First-principles data

## orthorhombic MgRuCuZn (Pmmm, #47)
r2SCAN meta-GGA results
volume: 13.7 Å³ per atom